First-principles data

amorphous Ga-Zn-O with Ga:Zn = 1:2, O atom (of a hydroxyl; neighbours Ga at 1.88 Å (which has 4 O), Zn at 1.99 Å (4 O); H at 0.989 Å; 0.99 Å from the defect) at interstitial H (charge +1; as a hydroxyl; nearest metals Ga at 2.4 Å, Zn at 2.4 Å, Zn at 2.4 Å, Zn at 2.7 Å and Zn at 2.9 Å) / r2SCAN ΔSCF (remark: a learned potential made the glass; includes a lasting rearrangement of the glass; without the cell's charged background, about 0.2 eV higher per unit of positive charge) / core-level O 1s binding-energy shift (relative to its element's mean in the defect-free film): 1.12 eV